According to DFT-PBEsol, a (100)-oriented surface of GeSe (germanium(II) selenide) (space group Imm2, no. 44) (film thickness 11.3 Å) has a γ_surf of 0.33 J m-2.
According to hybrid DFT (HSE06), a NbAu(100) slab (space group Cmme, no. 67) (film thickness 3.6 Å) (remark: doubtful: it includes the strain energy of another functional's geometry) has a γ_surf of 1.82 J m-2.
According to DFT (r2SCAN), a Mg4GaSn5(110) slab (space group P4/mmm, no. 123) (film thickness 7.1 Å) has a γ_surf of 0.48 J m-2.
According to DFT (r2SCAN), a Fe5Sn(100) slab (space group C2/m, no. 12) (film thickness 14.3 Å) has a γ_surf of 2.17 J m-2.
At the DFT (r2SCAN) level, the (11-20) surface of SrMgIrO6 (space group P312) (5.2 Å film) shows a γ_surf of 0.72 J m-2.
At the hybrid DFT (HSE06) level, a Sr2HfS4(100) slab (space group Pbam, no. 55) (film thickness 10.9 Å) shows a γ_surf of 0.85 J m-2.
At the HSE12s level, a V5Cr4Zn(101) slab (space group P4/mmm, no. 123) (film thickness 5.7 Å) (remark: doubtful: it includes the strain energy of another functional's geometry) shows a γ_surf of 3.07 J m-2.
At the DFT (r2SCAN) level, a ScZr5Rh6(010) slab (space group Cmmm, no. 65) (film thickness 6.9 Å) shows a γ_surf of 1.56 J m-2.
According to hybrid DFT (HSE06), a Pd5Cu4(110) slab (space group I4/mmm, no. 139) (film thickness 5.7 Å) (remark: doubtful: it includes the strain energy of another functional's geometry) has a γ_surf of 1.43 J m-2.
At the DFT (LDA) level, the (001) surface of Ca5Pd2 (space group C2/c) (7.6 Å film) (remark: doubtful: it includes the strain energy of another functional's geometry) shows a γ_surf of 0.80 J m-2.
According to BEEF-vdW, a BiAlO3(100) slab (space group Pnma, no. 62) (film thickness 8.1 Å) (remark: doubtful: it includes the strain energy of another functional's geometry) has a γ_surf of 0.95 J m-2.
According to r2SCAN+D3(BJ), a Ca2MgS3(001) slab (space group Immm, no. 71) (film thickness 11.6 Å) has a γ_surf of 1.17 J m-2.
According to DFT (r2SCAN), an epsilon1-tricopper germanide(001) slab (film thickness 4.5 Å) has a γ_surf of 0.95 J m-2.
At the DFT-PBEsol level, a Ta5Mn4Fe(110) slab (space group P4/mmm, no. 123) (film thickness 8.6 Å) shows a γ_surf of 3.06 J m-2.
According to DFT (LDA), a Li2CdGe(110) slab (space group Fm-3m, no. 225) (film thickness 9.0 Å) (remark: doubtful: it includes the strain energy of another functional's geometry) has a γ_surf of 0.65 J m-2.
According to DFT-PBEsol, the (100) surface of In4AlP3Sb2 (space group I-4m2) (8.6 Å film) has a γ_surf of 0.59 J m-2.
At the DFT-PBEsol level, a L12 CrPt3(311) slab (film thickness 3.5 Å) shows a γ_surf of 2.40 J m-2.
According to DFT (r2SCAN), an Y3Pd3Ag2(10-11) slab (space group P63/mcm, no. 193) (film thickness 6.6 Å) has a γ_surf of 1.30 J m-2.
According to DFT (r2SCAN), a RuZn4(110) slab (space group I4/m, no. 87) (film thickness 4.4 Å) has a γ_surf of 1.21 J m-2.
At the DFT (LDA) level, an Al2PAs(100) slab (space group Pmn21, no. 31) (film thickness 3.9 Å) (remark: doubtful: it includes the strain energy of another functional's geometry) shows a γ_surf of 0.79 J m-2.
At the DFT-PBEsol level, the (001) surface of FeSbSe (space group P21/c) (11.3 Å film) (remark: doubtful) shows a γ_surf of 1.06 J m-2.
At the SevenNet-0 (machine-learned potential) level, a CsO3Cl(11-20) slab (space group R3m, no. 160) (film thickness 6.3 Å) shows a γ_surf of 0.08 J m-2.
According to AM05, a La2RhSe(11-20) slab (space group R-3m, no. 166) (film thickness 8.2 Å) (remark: doubtful: it includes the strain energy of another functional's geometry) has a γ_surf of 0.99 J m-2.
According to PET-OMat-S (machine-learned potential), a Cu2Al(001) slab (space group I41/amd, no. 141) (film thickness 5.6 Å) has a γ_surf of 1.39 J m-2.
At the DFT (LDA) level, an YCu2Zn(100) slab (space group Pnma, no. 62) (film thickness 6.8 Å) (remark: doubtful: it includes the strain energy of another functional's geometry) shows a γ_surf of 1.96 J m-2.
According to DFT-PBEsol, a Cd3SSe2(10-10) slab (space group P63mc, no. 186) (film thickness 7.3 Å) has a γ_surf of 0.31 J m-2.
At the DFT (r2SCAN) level, a (11-20)-oriented surface of SrZnO2 (strontium zincate) (space group R-3m, no. 166) (film thickness 7.6 Å) shows a γ_surf of 0.59 J m-2.
At the EAM (force field) level, a Cu4Al(110) slab (space group I4/m, no. 87) (film thickness 12.2 Å) shows a γ_surf of 1.80 J m-2.
According to HISS, the (11-20) surface of Sc4Ag2ZnGa (space group R-3m) (7.1 Å film) (remark: doubtful: it includes the strain energy of another functional's geometry) has a γ_surf of 1.38 J m-2.
According to hybrid DFT (HSE06), a Ta3Mo4(0001) slab (space group R-3m, no. 166) (film thickness 13.0 Å) (remark: doubtful: it includes the strain energy of another functional's geometry) has a γ_surf of 3.88 J m-2.
According to PET-MAD-S 1.6 (machine-learned potential), a WRuB4(11-20) slab (space group P-6m2, no. 187) (film thickness 8.7 Å) has a γ_surf of 3.48 J m-2.
According to MS0, a CuInSn(11-20) slab (space group R-3m, no. 166) (film thickness 6.7 Å) (remark: doubtful: it includes the strain energy of another functional's geometry) has a γ_surf of 0.73 J m-2.